According to HSE06 hybrid DFT, In2 Pd16 Ti9 (C2/m) (dopants far apart) (remark: doubtful: it includes the strain energy of another functional's geometry) has an E_int of the pair (< 0 for attraction) of 0.176 eV.
According to GFN1-xTB (tight binding), Ti5MoSe8 (Pm) (middle pair) (remark: doubtful: it includes the strain energy of another functional's geometry) has an E_int of the pair (< 0 for attraction) of 0.236 eV.
According to DFT (PBEsol), Cd3 Cl8 K3 O1 (P1) (middle dopant–dopant configuration) (remark: doubtful: the cells may differ in a second way, such as a distortion that only some of them made, so their differences needn't come from the stated change) has an E_int of the pair (< 0 for attraction) of -0.026 eV.
According to HSE06 hybrid DFT, Y4Ru6SiGe9 (P1) (far pair) (remark: doubtful: it includes the strain energy of another functional's geometry) has an E_int of the pair (< 0 for attraction) of 0.228 eV.
According to HSE06 hybrid DFT, B4 Fe7 Pd1 (Amm2) (dopants far apart) (remark: doubtful: it includes the strain energy of another functional's geometry) has an E_int of the pair (< 0 for attraction) of -0.012 eV.
At the DFT (PBEsol) level, Al2 Ba6 Cu3 Ga19 (P1) (closely spaced dopants) shows an E_int of the pair (< 0 for attraction) of 0.154 eV.
At the DFT (PBEsol) level, Ag11 Au1 Sn4 (Pm) (dopants far apart) shows an E_int of the pair (< 0 for attraction) of 0.018 eV.
At the r2SCAN meta-GGA level, Al1 Cu2 Mg9 Pd4 (P1) (dopants far apart) (remark: doubtful: the reference from which the result counts may be unsound) shows an E_int of the pair (< 0 for attraction) of 0.115 eV.
At the HSE06 hybrid DFT level, Au1 Ir13 Rh2 (Cm) (closely spaced dopants) (remark: doubtful: it includes the strain energy of another functional's geometry) shows an E_int of the pair (< 0 for attraction) of -0.110 eV.
At the HSE06+D3(BJ) level, Cd1 S12 Ta5 (P31m) (middle dopant–dopant configuration) (remark: doubtful: it includes the strain energy of another functional's geometry) shows an E_int of the pair (< 0 for attraction) of -1.072 eV.
At the HSE06 hybrid DFT level, Ti8Al7Ge (Fmmm) (middle pair) (remark: doubtful: it includes the strain energy of another functional's geometry) shows an E_int of the pair (< 0 for attraction) of 0.036 eV.
According to AM05, Cu1 S6 Se1 Sn1 Y3 (P1) (middle dopant–dopant configuration) (remark: doubtful: it includes the strain energy of another functional's geometry) has an E_int of the pair (< 0 for attraction) of -0.021 eV.
At the DFT-LDA level, S1 Se7 Ta2 Zr2 (P-3m1) (middle dopant–dopant configuration) (remark: doubtful: it includes the strain energy of another functional's geometry) shows an E_int of the pair (< 0 for attraction) of 0.046 eV.
According to PET-OMAD-S (machine-learned potential), Au3 Cd2 Cu10 La6 Sn9 (C2) (middle dopant–dopant configuration) has an E_int of the pair (< 0 for attraction) of 0.017 eV.
At the DFT (PBEsol) level, Li1 W15 (R-3m) (dopants far apart) (remark: doubtful) shows an E_int of the pair (< 0 for attraction) of 0.162 eV.
According to r2SCAN meta-GGA, Al4 O11 S1 Sc4 (P1) (dopants far apart) has an E_int of the pair (< 0 for attraction) of -0.550 eV.
At the HSE06 hybrid DFT level, Mg1 Y1 Zn11 (C2/m) (middle dopant–dopant configuration) (remark: doubtful: it includes the strain energy of another functional's geometry) shows an E_int of the pair (< 0 for attraction) of -0.025 eV.
According to TPSS, Sc1 Ta4 V7 (Cmm2) (closely spaced dopants) (remark: doubtful: it includes the strain energy of another functional's geometry) has an E_int of the pair (< 0 for attraction) of -0.300 eV.
At the HSE06+D3(BJ) level, Bi1 Ga8 Se7 (C2/m) (closely spaced dopants) (remark: doubtful: it includes the strain energy of another functional's geometry) shows an E_int of the pair (< 0 for attraction) of -0.767 eV.
At the HSE06 hybrid DFT level, Ag4 Sc7 Ta1 Zn4 (C2/m) (dopants far apart) (remark: doubtful: it includes the strain energy of another functional's geometry) shows an E_int of the pair (< 0 for attraction) of -0.021 eV.
According to PET-MAD-S 1.6 (machine-learned potential), In6Ga12As3Bi2Sb13 (P31m) (middle pair) has an E_int of the pair (< 0 for attraction) of -0.039 eV.
At the r2SCAN+D3(BJ) level, Al6 As5 Be1 P2 (C2) (middle dopant–dopant configuration) (remark: doubtful: it includes the strain energy of another functional's geometry) shows an E_int of the pair (< 0 for attraction) of -0.155 eV.
According to DFT (PBEsol), Cu5 Ga6 Sc1 Si1 (P1) (dopants far apart) (remark: doubtful: the reference from which the result counts may be unsound) has an E_int of the pair (< 0 for attraction) of -0.056 eV.
At the HSE06 hybrid DFT level, Lu1 O12 Sr5 (P1) (middle dopant–dopant configuration) (remark: doubtful: it includes the strain energy of another functional's geometry) shows an E_int of the pair (< 0 for attraction) of -1.090 eV.